compound & space group & case & method & remark & calculated band gap [eV] & measured \\
\hline
C22H15Cl2O6P & P1 & - & DD-RSH-CAM & - & 6.2 & - \\
GaPt6Sn & Fm-3m & under 6 GPa pressure & MS2 & - & 0.0 & - \\
C4H8N10O8 & P-1 & biaxially strained by +1.6% in the (010) plane, cell otherwise fixed & rVV10 & - & 2.5 & - \\
KNaMnCl6 & C2 & spins 120° spiral & PBE0 & doubtful: differences from other cells or methods may come from unequal k-meshes, smearings or other settings & 3.3 & - \\
NbIr2Cu3Al2 & P3m1 & - & TM & - & 0.0 & - \\
Cu2ZnGeTe4 & I-42m & +1% biaxial strain in the (110) plane, other dimensions held & HSE06 & - & 0.3 & - \\
Cd2Zn3STe4 & R3m & +2.25% shear strain between [1-100] and [11-20] & PBEsol & doubtful: the gap is so narrow that the bands may be crossed or inverted & 0.1 & - \\
lithium hexafluoromolybdate(IV) & P312 & under biaxial strain of -1.5% in the (0001) plane & WC & - & 0.0 & - \\
Al2IrMn2PtRu2 & P-4m2 & using the Mn2IrCo2PtAl2 cell parameters & LDA & - & 0.0 & - \\
Ba2SrSn3O9 & Cmmm & - & PBE0 & - & 3.4 & - \\
CoNi2Ru2 & I4mm & - & HSE06 & - & 0.0 & - \\
InSiTe3 & C2/m & - & evGW0@PBEsol & - & 1.0 & - \\
BaCuIO6 & P-31m & - & PBEsol & - & 0.0 & - \\
AtBaKO6Sr & F-43m & - & DD-PBE0 & - & 4.1 & - \\
GeLi2S4Sn & Cm & - & HSE06 & - & 2.5 & - \\
P3SSc4 & Cmmm & - & HISS & - & 0.0 & - \\
Se8SnTa2V & P3m1 & -3% strain along [11-20], no Poisson relaxation & HSE06 & - & 0.0 & - \\
S2Se2Te2Zr3 & P1 & P1-type order, 40% pairs of dissimilar atoms & HSE06+D3(BJ) & - & 0.6 & - \\
Al2O6PbZr & R32 & - & GW (G0W0 from PBE) & - & 3.8 & - \\
Ba3Nb4O15Sr2 & P3m1 & - & HSE06 & - & 4.2 & - \\
lanthanum copper oxytelluride & P4/nmm & - & HSE06 & - & 2.2 & band gap = 2.31 eV (298 K, bulk sample) \\
LiBa4Bi3O12 & Im-3m & +1% uniaxial strain along [111] & MS0 & - & 1.1 & - \\
O8TiZr3 & P-43m & - & evGW@r2SCAN & - & 6.2 & - \\
B2GeMgO6 & R-3 & +1.5% shear, axes [1-100] and [0001] & HSE06 & - & 6.6 & - \\